Simulation summary

| Crystal | System | Method | Result |
|---|---|---|---|
| intermediate in aqueous HF etching of the Si-N bond of Si(OH)3-NH2, a silicon nitride cluster model | 1 further explicit water, etchant at 1 mol/L, associative path; at this point: adduct | B3LYP-D4/C-PCM | internuclear distance of the scissile Si–N bond to the leaving group 1.951 Å; Si-F bond length (entering group) 1.708 Å; new bond–leaving group bond angle 180 degrees |
| first transition state for breaking the Si-N bond of the cluster Si(OH)3-NHSi(OH)3 (modelling silicon nitride) with OH⁻ and N(CH3)4⁺ in water | 3 further explicit waters, etchant at 1 mol/L, its parts already together, associative path; at this point: Si-O forms and H transfer | B3LYP-D4/C-PCM | internuclear distance of the scissile Si–N bond to the leaving group 1.741 Å; magnitude of the imaginary frequency ν‡ 535 cm⁻¹; Si···O distance for the bond being formed 1.937 Å; angle between the forming bond and the leaving-group bond 89 degrees |